rhodium silicide (RhSi) in P21/c, #14 (r2SCAN structure, axes a < b < c) was studied in HSE06 + Boltzmann transport with a constant mean free path (remark: not checked against measurements; its Fermi surface is small, so slight doping could change this greatly), where its orbital contribution to the transverse MR ratio (3-axis avg., B·λ = 100 T·nm) equals 1.4 %, its orbital contribution to the transverse MR ratio (3-axis avg., B·λ = 1000 T·nm) equals 100 %, its orbital LMR at B × MFP = 100 T nm (mean of three axes) equals 0.070 % and its orbital LMR at B × MFP = 1000 T nm (mean of three axes) equals 1.4 %. monoclinic CoGe in C2/m (r2SCAN structure, axes b < c < a) was studied in LAK + Boltzmann transport with a constant mean free path (remark: not checked against measurements), where its orbital contribution to the transverse MR ratio (3-axis avg., B·λ = 100 T·nm) equals 0.60 %, its orbital contribution to the transverse MR ratio (3-axis avg., B·λ = 1000 T·nm) equals 19 %, its orbital LMR at B × MFP = 100 T nm (mean of three axes) equals 0.34 % and its orbital LMR at B × MFP = 1000 T nm (mean of three axes) equals 11 %. YCuAs2 in P4/nmm, #129 (r2SCAN structure) was studied in LAK + Boltzmann transport with a constant mean free path (remark: not checked against measurements), where its orbital contribution to the transverse MR ratio (3-axis avg., B·λ = 100 T·nm) equals 1.1 %, its orbital contribution to the transverse MR ratio (3-axis avg., B·λ = 1000 T·nm) equals 46 %, its orbital LMR at B × MFP = 100 T nm (mean of three axes) equals 0.33 % and its orbital LMR at B × MFP = 1000 T nm (mean of three axes) equals 4.3 %. Within LAK + Boltzmann transport with a constant mean free path, NbPt3 in P21/m, #11 (r2SCAN structure, axes a < b < c) (remark: not checked against measurements) is found to have an orbital contribution to the transverse MR ratio (3-axis avg., B·λ = 100 T·nm) of 1.6 %, an orbital contribution to the transverse MR ratio (3-axis avg., B·λ = 1000 T·nm) of 53 %, an orbital LMR at B × MFP = 100 T nm (mean of three axes) of 0.70 % and an orbital LMR at B × MFP = 1000 T nm (mean of three axes) of 17 %. La3TiBi5 in P63/mcm, #193 (r2SCAN structure) was studied in r2SCAN + Boltzmann transport with a constant mean free path (remark: not checked against measurements; without dispersion, so weakly bound layers or chains may lie too far apart), where its orbital contribution to the transverse MR ratio (3-axis avg., B·λ = 100 T·nm) equals 3.5 %, its orbital contribution to the transverse MR ratio (3-axis avg., B·λ = 1000 T·nm) equals 60 %, its orbital LMR at B × MFP = 100 T nm (mean of three axes) equals 2.3 % and its orbital LMR at B × MFP = 1000 T nm (mean of three axes) equals 33 %. Li2IrIn in F-43m, #216 (r2SCAN structure) was studied in r2SCAN + SOC + Boltzmann transport with a constant mean free path (remark: not checked against measurements), where its orbital contribution to the transverse MR ratio (3-axis avg., B·λ = 100 T·nm) equals 0.51 %, its orbital contribution to the transverse MR ratio (3-axis avg., B·λ = 1000 T·nm) equals 20 %, its orbital LMR at B × MFP = 100 T nm (mean of three axes) equals 0.19 % and its orbital LMR at B × MFP = 1000 T nm (mean of three axes) equals 4.8 %. Within r2SCAN + SOC + Boltzmann transport with a constant mean free path, Zr2TlC in P63/mmc (r2SCAN structure) (remark: not checked against measurements) is found to have an orbital contribution to the transverse MR ratio (3-axis avg., B·λ = 100 T·nm) of 2.3 %, an orbital contribution to the transverse MR ratio (3-axis avg., B·λ = 1000 T·nm) of 66 %, an orbital LMR at B × MFP = 100 T nm (mean of three axes) of 0.39 % and an orbital LMR at B × MFP = 1000 T nm (mean of three axes) of 7.3 %. MgNi6Ge6 in P6/mmm, #191 (r2SCAN structure) was studied in HSE06 + Boltzmann transport with a constant mean free path (remark: not checked against measurements), where its orbital contribution to the transverse MR ratio (3-axis avg., B·λ = 100 T·nm) equals 3.1 %, its orbital contribution to the transverse MR ratio (3-axis avg., B·λ = 1000 T·nm) equals 73 %, its orbital LMR at B × MFP = 100 T nm (mean of three axes) equals 1.6 % and its orbital LMR at B × MFP = 1000 T nm (mean of three axes) equals 26 %. Within r2SCAN + SOC + Boltzmann transport with a constant mean free path, YRe4Si2 in P42/mnm, #136 (r2SCAN structure) (remark: not checked against measurements) is found to have an orbital contribution to the transverse MR ratio (3-axis avg., B·λ = 100 T·nm) of 1.6 %, an orbital contribution to the transverse MR ratio (3-axis avg., B·λ = 1000 T·nm) of 56 %, an orbital LMR at B × MFP = 100 T nm (mean of three axes) of 0.48 % and an orbital LMR at B × MFP = 1000 T nm (mean of three axes) of 15 %. Pd3Ga7 in Im-3m, #229 (r2SCAN structure) was studied in LAK + Boltzmann transport with a constant mean free path (remark: not checked against measurements), where its orbital contribution to the transverse MR ratio (3-axis avg., B·λ = 100 T·nm) equals 3.6 %, its orbital contribution to the transverse MR ratio (3-axis avg., B·λ = 1000 T·nm) equals 65 %, its orbital LMR at B × MFP = 100 T nm (mean of three axes) equals 2.3 % and its orbital LMR at B × MFP = 1000 T nm (mean of three axes) equals 36 %. C11b Zr2Pd (r2SCAN structure) was studied in r2SCAN + Boltzmann transport with a constant mean free path (remark: not checked against measurements), where its orbital contribution to the transverse MR ratio (3-axis avg., B·λ = 100 T·nm) equals 0.64 %, its orbital contribution to the transverse MR ratio (3-axis avg., B·λ = 1000 T·nm) equals 24 %, its orbital LMR at B × MFP = 100 T nm (mean of three axes) equals 0.32 % and its orbital LMR at B × MFP = 1000 T nm (mean of three axes) equals 13 %. Al3Ni in Pnma, #62 (r2SCAN structure, axes c < a < b) was studied in PBEsol + Boltzmann transport with a constant mean free path (remark: not checked against measurements), where its orbital contribution to the transverse MR ratio (3-axis avg., B·λ = 100 T·nm) equals 2.9 %, its orbital contribution to the transverse MR ratio (3-axis avg., B·λ = 1000 T·nm) equals 59 %, its orbital LMR at B × MFP = 100 T nm (mean of three axes) equals 1.8 % and its orbital LMR at B × MFP = 1000 T nm (mean of three axes) equals 27 %. Within LAK + Boltzmann transport with a constant mean free path, LuNiGe in Pnma, #62 (r2SCAN structure, axes b < a < c) (remark: not checked against measurements) is found to have an orbital contribution to the transverse MR ratio (3-axis avg., B·λ = 100 T·nm) of 2.1 %, an orbital contribution to the transverse MR ratio (3-axis avg., B·λ = 1000 T·nm) of 42 %, an orbital LMR at B × MFP = 100 T nm (mean of three axes) of 1.3 % and an orbital LMR at B × MFP = 1000 T nm (mean of three axes) of 22 %. Zr9Ni11 in I4/m, #87 (r2SCAN structure) was studied in r2SCAN + SOC + Boltzmann transport with a constant mean free path (remark: not checked against measurements), where its orbital contribution to the transverse MR ratio (3-axis avg., B·λ = 100 T·nm) equals 4.5 %, its orbital contribution to the transverse MR ratio (3-axis avg., B·λ = 1000 T·nm) equals 120 %, its orbital LMR at B × MFP = 100 T nm (mean of three axes) equals 2.2 % and its orbital LMR at B × MFP = 1000 T nm (mean of three axes) equals 33 %. Within HSE06 + Boltzmann transport with a constant mean free path, Sc5Si3 in P63/mcm, #193 (r2SCAN structure) (remark: not checked against measurements) is found to have an orbital contribution to the transverse MR ratio (3-axis avg., B·λ = 100 T·nm) of 2.1 %, an orbital contribution to the transverse MR ratio (3-axis avg., B·λ = 1000 T·nm) of 46 %, an orbital LMR at B × MFP = 100 T nm (mean of three axes) of 0.60 % and an orbital LMR at B × MFP = 1000 T nm (mean of three axes) of 12 %. Within r2SCAN + SOC + Boltzmann transport with a constant mean free path, titanium diantimonide (TiSb2) in I4/mcm, #140 (r2SCAN structure) (remark: not checked against measurements) is found to have an orbital contribution to the transverse MR ratio (3-axis avg., B·λ = 100 T·nm) of 2.6 %, an orbital contribution to the transverse MR ratio (3-axis avg., B·λ = 1000 T·nm) of 97 %, an orbital LMR at B × MFP = 100 T nm (mean of three axes) of 1.8 % and an orbital LMR at B × MFP = 1000 T nm (mean of three axes) of 35 %.